Formula  Symmetry  Theory  Remark  E_f [eV/atom]
Ti2Sn3O10  Cmmm  DFT-r2SCAN  -  -2.43
La2NiLiSb4  P-4m2  PET-OMat-S (machine-learned potential)  -  -0.83
La₄P₂O₃  P-6m2  SevenNet-0+D3(BJ) (machine-learned potential)  -  -2.48
Ag₃NO₄  P-43n  rSCAN  doubtful: it includes the strain energy of another functional's geometry  -0.08
BaAg₂ZrTe₄  Cmm2  DFT-PBEsol  doubtful: it includes the strain energy of another functional's geometry  -0.67
GaAl₂Sb₃  Cc  DFT-PBE  doubtful: it includes the strain energy of another functional's geometry  -0.17
SnCuPF  P4/mmm  SCAN  doubtful: it includes the strain energy of another functional's geometry  -0.69
HfTaTi₂Si₄  Pmmm  PET-OMAD-S (machine-learned potential)  -  -0.50
TiOS  Cmmm  DFT-PBE  -  -2.01
Pb₃ZrTi₂O₉  P4mm  DFT-PBE  -  -2.34
ordered Mg₀.₈Zn₀.₂O  I4/mmm  PW91  doubtful: it includes the strain energy of another functional's geometry  -2.53
TaMo₂CN₂  P-6m2  rSCAN  doubtful: it includes the strain energy of another functional's geometry  -0.72